[HISS] Pd4InGaAl4 (C2/m, #12): volume = 17 Å³/atom
[SevenNet-l3i5+D3(BJ) (machine-learned potential)] SrVF6 (R-3m, #166), (11-20)-plane biaxial strain: -1%: volume = 13 Å³/atom